Calculated properties

When RhCu8 in I4/mmm, no. 139 is calculated with HSE06 hybrid DFT, the density of states N(E) averaged over approximately E_F ± 0.4 eV is 0.288 states/eV per atom.

We ran SOGGA on an As dopant on a Se site (site 3 of 3) in Zr2TiSe3Te3 in P3m1, no. 156 (1 out of 12) and found that its density of states N(E) averaged over approximately E_F ± 0.4 eV is 0.328 states/eV per atom.

We ran TM on Ti5TaRu6 in Immm, no. 71 (remark: doubtful: the average over energy may be far from the value at the Fermi level itself, and can even change the other way) and found that its density of states N(E) averaged over approximately E_F ± 0.4 eV is 0.412 states/eV per atom.

We ran r2SCAN meta-GGA on a Pt dopant on an Au site (14-fold site) in CaNi4Au8 in C2/m, no. 12 (1 out of 16) and found that its density of states N(E) averaged over approximately E_F ± 0.4 eV is 0.773 states/eV per atom.

We ran HSE06 hybrid DFT on Cd substituting for Mg in MgHfZn2 in Fm-3m (1 in 8) and found that its density of states N(E) averaged over approximately E_F ± 0.4 eV is 0.268 states/eV per atom.

We ran r2SCAN meta-GGA on a neutral Ti vacancy defect (site 1 of 2) in Ti3Ta3Ge4 in C2, no. 5 (30-atom host supercell) and found that its density of states N(E) averaged over approximately E_F ± 0.4 eV is 0.458 states/eV per atom.

When a Cu dopant on a Ga site in YRhInGa4 in P4/mmm, no. 123 (1 out of 16) is calculated with r2SCAN meta-GGA, the density of states N(E) averaged over approximately E_F ± 0.4 eV is 0.286 states/eV per atom.

When an Al dopant on a B site (4-fold site) in VB3 in C2/m, no. 12 (1 out of 18) is calculated with DFT-LDA, the density of states N(E) averaged over approximately E_F ± 0.4 eV is 0.221 states/eV per atom.

When neutral antisite Cu on the Pt sublattice (site 2 of 4) in Pt9Cu2In in P4/mmm, no. 123 (24-atom host supercell) is calculated with AM05, the density of states N(E) averaged over approximately E_F ± 0.4 eV is 0.850 states/eV per atom.

We ran r2SCAN+SOC on Sr substituting for Sc in Sc2IrO6 in P42/mnm (1 in 8) and found that its density of states N(E) averaged over approximately E_F ± 0.4 eV is 0.498 states/eV per atom.

We ran vdW-DF2 on the neutral O interstitial in Ga7Al3 in P-1, no. 2 (30-atom host supercell) (remark: doubtful) and found that its density of states N(E) averaged over approximately E_F ± 0.4 eV is 0.339 states/eV per atom.

When Ti3Fe in C2/m is calculated with vdW-DF, the density of states N(E) averaged over approximately E_F ± 0.4 eV is 1.044 states/eV per atom.